DFT results

m-HfO$_2$, Br-on-O substitution (BrO), on the O site with 3 Hf neighbours at a mean 2.08 Å, net spin 1 μB at charge +4 and 0 μB at charge +3; r²SCAN (remark: it has rearranged away from the named sites; one charge is never the lowest (negative U); one charge would lose its carrier to a band; such values missed their lab check); effective phonon energy (charge +4, along the +4/+3 configuration coordinate): 19 meV; relaxation energy (charge +3, from the geometry of charge +4): 0.94 eV; Huang Rhys factor (charge +3, from the geometry of charge +4): 30; effective phonon energy (charge +3, along the +4/+3 configuration coordinate): 25 meV; emission width at 0 K (electron capture at charge +4): 0.49 eV